Calculated properties

Calculations on a free-standing 2D crystal of WSSe (+1% biaxial strain in its plane) with Stillinger-Weber (force field) yield an energy relative to the unstrained cell of 2.802 meV/atom and a mean in-plane stress, positive in tension of 1.476 N/m. With PET-MAD-S 1.6 (machine-learned potential), we obtain for MoCu<sub>5</sub> [R-3c] (+3% biaxial strain in the (0001) plane) an energy relative to the unstrained cell of 21.36 meV/atom and a mean in-plane stress, positive in tension of 8.262 GPa.